Computed values

compound & symmetry & system & method & remark & result \\
\hline
monoclinic ordered Sn₁.₅Ge₀.₅SiN₄ & Pm & - & MACE-MPA-0 (machine-learned potential) & - & formation energy -0.2 eV/atom \\
monoclinic Al₂B₂As₃Sb & Cm & (010) surface, 9.3 Å film & HSE06 hybrid DFT & - & theoretical band gap 1.1 eV \\
rhombohedral GaAlO₃ & R32 & Ge-on-Al substitution, 1 in 8 & GGA-PBEsol & - & substitution energy 5.7 eV \\
cubic CsO₄Cl & - & (110) surface, 8.6 Å film & PBE+D3(BJ) & doubtful: the cell's symmetry or starting geometry may have kept it from a lower structure & theoretical smallest direct gap 4.831 eV \\
monoclinic MgSn₃O₄ & P2₁/m & neutral missing O atom (site 1 of 4), 32-atom cell & DFT-LDA & - & theoretical widest gap near the Fermi level 0.441 eV; theoretical gap between filled and empty levels 0.441 eV \\
orthorhombic ordered In₀.₇₅Ga₀.₂₅P & Amm2 & - & MACE-MPA-0+D3(BJ) (machine-learned potential) & - & shear modulus (Hill average) 31.81 GPa; Young's modulus (Hill average) 83.49 GPa; Poisson's ratio (Hill average) 0.312; Vickers hardness (empirical estimate) 4.804 GPa; longitudinal speed of sound in a polycrystal 5.060 km/s; transverse speed of sound in a polycrystal 2.644 km/s \\
InGaAl2N4 & P-42m & neutral Ga vacancy, 32-atom cell & AM05 & - & net spin moment of the cell 3 μB; largest spin moment on one atom 0.521 μB \\
orthorhombic HfTaB₄ & Immm & - & GGA-PBE & doubtful: it includes the strain energy of another functional's geometry & energy of mixing from HfB2 and TaB2 in the P6/mmm structure -7.604 meV/atom \\
zincblende BP & - & Ge-on-P substitution, 1 in 27 & GGA-PBE & doubtful: it includes the strain energy of another functional's geometry & substitution energy 2.3 eV \\
AlCl₃ & - & Si-on-Al substitution in a sheet, 1 in 8 & GGA-PBE & - & electron affinity 4.9 eV \\
tetragonal SrCu₂Sb₂ & P4/nmm & neutral missing Cu atom (5-fold site), 30-atom cell & GGA-PBEsol & - & mean outward shift of the defect site's first shell of neighbours -0.085 Å; largest shift of a host atom 0.235 Å \\
monoclinic Si₆CN₇ & Pm & close pair & r2SCAN meta-GGA & - & net spin moment of the cell 2 μB; largest spin moment on one atom 0.418 μB \\
orthorhombic TiSiO₄ & Pmc2₁ & (010) surface, 15.3 Å film & r2SCAN meta-GGA & - & mean distance to the nearest neighbour 1.653 Å; distance between the film's outermost nuclei 14.52 Å; shortest distance between two atoms 1.613 Å \\
tetragonal TaSiAs & P4/nmm & neutral missing Si atom, 24-atom cell, from the pure elements & GGA-PBE & doubtful: it includes the strain energy of another functional's geometry & formation energy 2.0 eV \\
rutile-type ZrO2 & P42/mnm & N substituting for O, 1 in 16 & GGA-PBEsol & - & net spin moment of the cell 1 μB; largest spin moment on one atom 0.586 μB \\
tetragonal VRh₂Sn & I4/mmm & (100) surface, 6.0 Å film & GGA-PBEsol & - & net magnetic moment 0.4 μB/atom \\
TiCrC2 & R-3m & (11-20) surface, 4.4 Å film & GGA-PBE & doubtful & work function 4.1 eV \\
orthorhombic Ti₂GeO₆ & C222 & - & r2SCAN meta-GGA & doubtful: the cell and its end members may not have kept one structure & energy of mixing from TiO2 and GeO2 in the P6222 structure -16.50 meV/atom \\
hcp Al & - & Mg at a substitutional site, 1 in 48 & GGA-PBEsol & - & density of states within about 0.4 eV of the Fermi level 0.394 states/eV per atom \\
orthorhombic MnFeCo₂ & Immm & - & GGA-PBE & - & formation energy 0.1 eV/atom \\
NaAlSi & P4/nmm & (100) surface, 10.2 Å film & DFT-LDA & - & mean distance to the nearest neighbour 2.673 Å; distance between the film's outermost nuclei 8.273 Å; shortest distance between two atoms 2.421 Å \\
ScCuSi & P31m & Ta substituting for Sc, 1 in 9 & r²SCAN+D3(BJ)-ATM & - & density of states within about 0.4 eV of the Fermi level 0.267 states/eV per atom \\
trigonal AlBN₂ & P3m1 & neutral missing N atom (next to 1 Al and 3 B), 36-atom cell, from the pure elements & optB86b-vdW & doubtful: it includes the strain energy of another functional's geometry & formation energy 5.1 eV \\
Pd2GaSb & - & (100) film, about 7 Å thick (on the ordered crystal's own axes), with Bi for the outermost Sb & r²SCAN+SOC & - & density of states within about 0.2 eV of the Fermi level 0.406 states/eV per atom \\